First-principles data

Task: estimate the r2SCAN meta-GGA result for carbon at an interstitial site in δ-strontium metasilicate (remark: with the framework broken).
Answer: binding energy of one added C atom -5.20 eV

Q: What does HSE06, as a correction to r2SCAN+rVV10 give for the Bi₂AsS₂(001) surface [P1̄, #2]?
A: The ionisation energy by HSE06 is 6.07 eV and the electron affinity by HSE06 at the most stable face is 5.05 eV.

Task: estimate the r2SCAN meta-GGA result for the InAg₅Y₁₂(112) surface [Immm, #71].
Answer: surface energy 1.11 J/m²

Task: estimate the r2SCAN meta-GGA result for the PtNi₇Si₈(112̄) surface [P1̄, #2] (no spin).
Answer: work function 5.17 eV

Task: estimate the r2SCAN+rVV10 result for In₃Bi₃S₈ [R3̄m, #166].
Answer: volume 26.5 Å³ per atom

Task: estimate the r2SCAN meta-GGA result for the SnTi₃O₈(102) surface [P2/m, #10].
Answer: surface energy 0.97 J/m²

Q: What does r2SCAN meta-GGA give for Ca2Si [Fm-3m]?
A: The bulk modulus is 39 GPa.

Task: estimate the r2SCAN meta-GGA result for the full-Heusler FeCo₂Ge(110) surface (remark: on (110), O next to Fe, H to Co and Fe).
Answer: barrier to splitting gaseous H2O in r2SCAN 0.19 eV, barrier to splitting adsorbed H2O in r2SCAN 0.68 eV and transition-state energy for splitting H2O in r2SCAN 0.191 eV